Computed values

Compound	Space group	Method	Remark	Result	experimental value
monoclinic WSrBa2O6	#12	r²SCAN	-	adhesion work on the Pt(111) surface (r2SCAN meta-GGA) 0.36 J/m²; specific interfacial energy in contact with platinum (111) using the r2SCAN functional 2.35 J/m²; wetting ratio Wad/2γ with Pt(111) (r²SCAN) 0.11	-
film of orthorhombic P(010) on orthorhombic MoO3(100)	-	r2SCAN+rVV10	-	work of separation 0.276 J/m²; shortest film–substrate distance 2.98 angstrom; interface dipole -1.96 eV	-
film of tetragonal NbAs(001) on hexagonal ZnO(11-20)	-	r2SCAN+rVV10	-	shortest film–substrate distance 2.21 angstrom; interface dipole -0.385 eV	-
L12 Ni3Fe	#221	r²SCAN	-	B0 211 GPa	-
film of cubic Co2FeAl(110) on orthorhombic SrZrO3(001), lattice match 2	-	r2SCAN+rVV10	-	shortest film–substrate distance 1.94 angstrom; interface dipole 1.91 eV	-
GaAs(100) covered by Mg	-	r2SCAN with HSE06 band edges	this method failed a lab check: a barrier's change between two contacts on one III–V crystal; this method failed a lab check: a barrier's change between two nitrides or other such compounds on Si or Ge	electron Schottky barrier 0.353 eV; hole Schottky barrier 0.872 eV	Mg on GaAs: Schottky barrier for electrons 0.62 eV (single crystal, (100) face, n-type, I-V), Schottky barrier for holes 0.72 eV (single crystal, (110) face, 300 K, p-type, chemically etched surface, I-V)
film of cubic ErAs(100) on orthorhombic FeP2(101)	-	r2SCAN+rVV10	-	shortest film–substrate distance 2.44 angstrom; interface dipole -0.592 eV	-
Fd-3m LaPt2(111) on Fm-3m K2Se(111)	-	r2SCAN+rVV10	this method failed a lab check: work of separation	work of separation 0.921 J/m²	-